crystal & space group & case & functional & result \\
\hline
Cs$_{2}$MgH$_{4}$ & Pnma & - & r2SCAN+rVV10 & net magnetization 0.00 μB per atom \\
BaPb$_{2}$ & P$\bar{3}$m1 & - & r2SCAN+rVV10 & volumetric mass density 8.23 g/cm³; ΔE vs. competing phases -20 meV/atom; energy of cohesion 3.45 eV atom⁻¹; total density of states (TDOS) at E$_{F}$ 0.02 per eV per atom \\
sulfur diiodide & P4$_{2}$nm & - & r²SCAN & net magnetization 0.00 μB per atom \\
KBS$_{3}$ & Cc & wavelength: 1064 & crystal optics for second-harmonic generation (r2SCAN's bands, shifted to HSE06's gap) & walk-off angle ρ for the best phase-matched direction at 1064 nm 9.2 deg; birefringence (λ = 1064 nm) 0.324; shortest phase-matched second-harmonic wavelength 390 nm \\
Hg$_{8}$Sb$_{3}$O$_{4}$F$_{15}$ & P$\bar{1}$ & gap: G0W0, wavelength: 589, thickness: 500 & an independent-particle absorption spectrum (r2SCAN, shifted to G0W0's gap) & calculated energy of the absorption threshold above the fundamental gap 0.11 eV; index of refraction n for 589 nm light 1.86; birefringence (λ = 589 nm) 0.278 \\
K3BC2N2 & I4/mmm & - & PBEsol, harmonic & lowest zone-centre optic phonon wavenumber calculated with PBEsol (negative when imaginary) -67 cm-1; highest zone-centre vibrational frequency in PBEsol neglecting LO–TO splitting 1860 cm-1; PBEsol-calculated frequency of the lowest-lying cell-doubling phonon (negative for an unstable mode) -58 cm-1; most negative imaginary-mode wavenumber calculated with the PBEsol functional (0 if none) -67 cm-1; maximum phonon frequency (PBEsol) 1960 cm-1 \\
ordered K$_{1.5}$Na$_{0.5}$BeF$_{4}$ & P$\bar{3}$m1 & - & r2SCAN, of the electrons alone, at long wavelengths & refr. index 1.375; birefringence magnitude 0.007 \\
CaLu$_{2}$Po$_{4}$ & P2/m & - & r2SCAN+rVV10 & effective mass of electrons 0.35 mₑ \\
Ba$_{3}$Co(CN)$_{3}$ & P6$_{3}$/m & - & r²SCAN & calculated band-gap energy 0.79 eV \\
SrAlSiH & P$\bar{3}$m1 & - & r2SCAN+D3 & net magnetization 0.00 μB per atom \\
ordered W$_{0.5}$Mo$_{0.5}$O$_{3}$ & Pc & - & r2SCAN+rVV10 & cell volume per atom 12.9 Å³ per atom \\
samarium trihydride & I4/mmm & temperature: 600, doping: 20 & scattering in proportion to the density of states in r2SCAN with spin-orbit coupling & Seebeck coefficient α with DOS-proportional scattering at an n-type carrier density of 10²⁰ cm⁻³ and 600 K -128 uV/K; Seebeck coefficient at 600 K and a hole concentration of 10²⁰ cm⁻³ (scattering rate proportional to the DOS) 138 uV/K \\